{"compound": "homogeneous gas reaction in which Ga(C2H5)3 and Al(CH3)3 swap ligands to yield Ga(C2H5)2(CH3) and Al(C2H5)(CH3)2", "method": "collision-limit rate theory on CCSD(T)//ωB97X-D3(BJ)", "remark": "not checked against measurements; no saddle was found, and the real rate may be far lower", "log10 of an upper bound on the rate constant in cm³ molecule⁻¹ s⁻¹ (100 °C, high-pressure limit)": -9.6, "log10 of an upper bound on the rate constant in cm³ molecule⁻¹ s⁻¹ (200 °C, high-pressure limit)": -9.5, "log10 of an upper bound on the rate constant in cm³ molecule⁻¹ s⁻¹ (300 °C, high-pressure limit)": -9.4, "log10 of an upper bound on the rate constant in cm³ molecule⁻¹ s⁻¹ (400 °C, high-pressure limit)": -9.4}
{"compound": "the reaction NO* → N* + O* on Al/Ir-terminated IrAl(110)", "method": "harmonic transition-state theory on rev-vdW-DF2", "remark": "this method missed its lab check on barriers", "log10 of the forward rate constant in s⁻¹ (200 °C)": 7.5, "log10 of the forward rate constant in s⁻¹ (300 °C)": 8.3, "log10 of the forward rate constant in s⁻¹ (400 °C)": 8.8, "log10 of the backward rate constant in s⁻¹ (300 °C, per site at unit coverages)": -5.9}
{"compound": "cubic strontium titanium trioxide", "system": "substitutional niobium on the titanium site (Nb_Ti), chemical potentials referenced to the elemental phases", "method": "rev-vdW-DF2 with HSE06 band edges", "remark": "not checked against measurements", "formation energy with Fermi level in mid gap [eV]": 0.09, "most stable charge with Fermi level in mid gap [e]": 1}
{"compound": "gaseous ZnMe(NHtBu)", "system": "name: (tert-butylamido)(methyl)zinc", "method": "ωB97M-V//ωB97X-D3(BJ)", "N 2p share of the orbital emptied by vertical ionization [%]": 82, "C 2p share of the orbital emptied by vertical ionization [%]": 9, "root-mean-square radius of the orbital emptied by vertical ionization [Å]": 1.5}
{"compound": "amorphous In-Ga-Zn-O (In:Ga:Zn = 1:3:6)", "system": "O atom (bonded to 2 Ga and 2 Zn; 2.99 Å from the defect) at an O vacancy (charge 0; the missing O was bonded to 1 In, 2 Ga and 1 Zn; nearest metals Ga at 1.7 Å, Ga at 1.7 Å, Zn at 1.8 Å, In at 2.7 Å and Ga at 3.2 Å)", "method": "DFT (r2SCAN)", "remark": "such values missed their lab check; a learned potential made the glass; the sign means little, as η is near 1", "quadrupole coupling C_Q of ¹⁷O [MHz]": 2.84, "field-gradient asymmetry η": 0.94}
{"compound": "amorphous In-Ga-Zn-O (In:Ga:Zn = 3:1:1)", "system": "O atom (bonded to 2 In and 2 Ga; 3.41 Å from the defect) at interstitial H (charge +1; as a hydroxyl; nearest metals Ga at 2.5 Å, Zn at 2.6 Å, In at 2.7 Å, In at 2.9 Å and In at 3.1 Å)", "method": "LAK on r2SCAN geometries", "remark": "such values missed their lab check; a learned potential made the glass", "quadrupole coupling C_Q of ¹⁷O [MHz]": 1.19}
{"compound": "amorphous InGaZnO4", "system": "O atom (neighbours Ga at 1.85 Å (which has 4 O), Zn at 2.05 Å (4 O), Zn at 2.13 Å (5 O), In at 2.15 Å (5 O); 3.01 Å from the defect) at an O vacancy (charge 0; the missing O was bonded to 1 In, 1 Ga and 1 Zn; nearest metals Ga at 1.8 Å, In at 2.1 Å, Zn at 2.4 Å, Ga at 2.8 Å and Ga at 3.2 Å), smeared by 1 eV, energy axis anchored to the peak position measured for ZnO", "method": "r2SCAN with a full core hole", "remark": "not checked against measurements; a learned potential made the glass; it may ionize in a larger cell", "peak cross-section of the O K-edge absorption (1st of 5 peaks) [Mb]": 1.15, "peak cross-section of the O K-edge absorption (2nd of 5 peaks) [Mb]": 1.08, "peak cross-section of the O K-edge absorption (3rd of 5 peaks) [Mb]": 0.74, "peak cross-section of the O K-edge absorption (4th of 5 peaks) [Mb]": 0.57, "peak cross-section of the O K-edge absorption (5th of 5 peaks) [Mb]": 0.46}
{"compound": "Ge+Ti co-substituted Hf0.5Zr0.5O2 with the tetragonal P42/nmc structure (cation-site fractions: 6.25% Ge, 6.25% Ti)", "system": "relaxed lattice parameters and positions (zero stress), one Hf14Zr14Ge2Ti2O64 SQS, no configurational averaging", "method": "r2SCAN+rVV10", "remark": "not checked against measurements", "shortest edge of the pseudocubic cell [Å]": 5.033, "middle edge of the pseudocubic cell [Å]": 5.041, "longest edge of the pseudocubic cell [Å]": 5.217}
{"compound": "tBuNH2 adsorbed on Ir(111), with a quarter layer of O in fcc hollows (2×2)", "system": "intact molecule, surface coverage 0.98 nm^-2", "method": "vdW-DF2", "remark": "not checked against measurements", "adsorption energy (negative if bound) [eV]": -1.25}
{"compound": "gas-phase dissociative ionization e⁻ + GeH2(NCMe) → GeH(NCMe)⁺ + H + 2 e⁻", "system": "NCMe: acetonitrile", "method": "ωB97M-V//ωB97X-D3(BJ)", "remark": "not checked against measurements", "thermochemical threshold energy at 0 K [eV]": 8.94}
{"compound": "diamond-cubic germanium", "space_group": "Fd-3m", "system": "substitutional carbon impurity (C_Ge), experimental lattice constant, charge state 0, Td symmetry", "method": "DFT (PBEsol)", "mean distance from C to 4 Ge neighbours (for the defect's C, 64-site cell, one k-point) [Å]": 2.099}
{"compound": "V_O + V_O (adjacent, same plane) in freestanding 1L SnO", "method": "rev-vdW-DF2", "remark": "not checked against measurements", "binding energy (positive if they attract) (between neutral defects) [eV]": 0.44}